Simulation summary

barium strontium aluminum germanide (BaSrAl7Ge) (P4mm, tetragonal) was studied in rSCAN (remark: doubtful: it includes the strain energy of another functional's geometry), where its formation enthalpy equals -0.30 eV atom⁻¹.
Within DFT (LDA), intermetallic CoCu3 (Fm-3m, cubic) (remark: doubtful) is found to have a formation enthalpy of 0.21 eV atom⁻¹.
Within SevenNet-0 (machine-learned potential), Mg4S5Se3Zn4 (R3m, rhombohedral) is found to have a formation enthalpy of -1.04 eV atom⁻¹.
Within PET-OMAD-S+D3(BJ) (machine-learned potential), barium lithium sulfide (BaLi2S2) (P-3m1, trigonal) is found to have a formation enthalpy of -1.75 eV atom⁻¹.